[r2SCAN meta-GGA] NbTa₂Ru₃ (Cmmm, #65): formation energy = -0.25 eV/atom
[r2SCAN meta-GGA] VRuIr₂O₈ (Immm, #71): mean distance from V to its 6 nearest neighbours = 1.938 Å
[r2SCAN meta-GGA] CsBaAs (P4/nmm), on the lattice of CsBaP: theoretical band gap = 1.15 eV
[HSE06 hybrid DFT] NbCo4Al (F-43m): lowest optical phonon at the zone centre (negative if imaginary) = -35.52 cm⁻¹
[DFT-LDA] ZnGePAs (R3m, #160), P = 1 GPa: lowest optical phonon at the zone centre (negative if imaginary) = 65.43 cm⁻¹
[r2SCAN meta-GGA] Ba2LaNbO6 (C2/m), +1% uniaxial strain along [100]: lowest optical phonon at the zone centre (negative if imaginary) = 45.12 cm⁻¹
[r2SCAN+D3(BJ)] AsTeBr (P63mc): formation energy = -0.34 eV/atom
[r2SCAN meta-GGA] Cd2GeS4 (I-4) (remark: without LO-TO splitting): highest zone-center phonon frequency = 383 cm-1
[DFT-LDA] MgTlF₃ (Pm3̄m, #221): volume = 12.8 Å³/atom
[WC] WMnAl (I4mm): density of states within about 0.2 eV of the Fermi level = 0.428 states/eV per atom, mean Fermi velocity = 3.377 10⁵ m/s
[DFT-LDA] MgHg2Se2Te (Cmc21) (remark: doubtful: it includes the strain energy of another functional's geometry): formation energy = -0.47 eV/atom
[PET-OMat-S (machine-learned potential)] Cd₃Sn (Pm3̄m, #221): lowest optical phonon at the zone centre (negative if imaginary) = 52.05 cm⁻¹
[PET-OMat-S (machine-learned potential)] KNaAg₂C₄N₄ (P2/m, #10): volume = 22.4 Å³/atom
[DFT (PBEsol)] MgIrCuAl (F4̄3m, #216): elastic constant C44 = 96.95 GPa, Drude plasma energy (mean over directions) = 6.991 eV, resistivity times mean free path, ρλ (mean over directions) = 9.207 10⁻¹⁶ Ω m², Poisson's ratio (Hill average) = 0.352
[DFT (PBEsol)] Cu₂SiSTeSe (P2₁, #4): volume = 20.6 Å³/atom
[DFT-LDA] MoSiC₂ (R3m, #160) (remark: doubtful: it includes the strain energy of another functional's geometry): formation energy = 0.30 eV/atom